{"formula": "Ti2N", "sg": "P42/mnm", "case": "F trapped at a vacancy of N, F next to 6 Ti", "xc": "PBEsol on rescaled r2SCAN geometries", "remark": "not checked against measurements", "Eb of interstitial F to the vacancy (no ZPE, Eb > 0 for attraction) [eV]": 0.95, "F–vacancy binding energy (relative to interstitial F, positive for attraction, with r2SCAN ZPE correction) [eV]": 0.94}
{"formula": "TiSi2", "sg": "Cmcm", "case": "F trapped at a vacancy of Ti, F next to 1 Si, host Si displaced off the lattice sites", "xc": "PBEsol on rescaled r2SCAN geometries", "remark": "not checked against measurements", "Eb of interstitial F to the vacancy (no ZPE, Eb > 0 for attraction) [eV]": 1.99, "F–vacancy binding energy (relative to interstitial F, positive for attraction, with r2SCAN ZPE correction) [eV]": 2.00}
{"formula": "cubic Mo3Si", "sg": "Pm-3n", "case": "F bound to the Mo vacancy, F with 3 Mo and 3 Si neighbors", "xc": "RPBE on rescaled r2SCAN geometries", "remark": "not checked against measurements", "Eb of interstitial F to the vacancy (no ZPE, Eb > 0 for attraction) [eV]": 3.24, "F–vacancy binding energy (relative to interstitial F, positive for attraction, with r2SCAN ZPE correction) [eV]": 3.27}
{"formula": "orthorhombic TiSi", "sg": "Pnma", "case": "F bound to the Si vacancy, F in 3-fold Ti coordination", "xc": "PBEsol on rescaled r2SCAN geometries", "remark": "not checked against measurements", "Eb of interstitial F to the vacancy (no ZPE, Eb > 0 for attraction) [eV]": 3.42, "F–vacancy binding energy (relative to interstitial F, positive for attraction, with r2SCAN ZPE correction) [eV]": 3.44}